Formula & Symmetry & Theory & Remark & Result \\
\hline
LaAgInGa2 & I-4m2 & r2SCAN meta-GGA & metallic, and in good metals electrons carry most of the heat & Pugh's ratio B/G 1.62; longitudinal acoustic velocity 4.29 km/s; transverse acoustic velocity 2.50 km/s; average elastic wave velocity v$_{m}$ 2.77 km/s; Debye temp. 295 K; κ$_{L}$,min 0.66 W/m-K \\
cubic RhIrCuSi & F$\bar{4}$3m & r2SCAN meta-GGA & - & bulk modulus B 269 GPa \\